First-principles data

AM05 gives ordered Sr$_{0.5}$Ca$_{0.5}$Sb$_2$ in P$\bar{1}$ (remark: doubtful: it includes the strain energy of another functional's geometry) a ΔE$_{mix}$ vs. P21/m SrSb$_2$ and P21/m CaSb$_2$ of 10.30 meV/atom.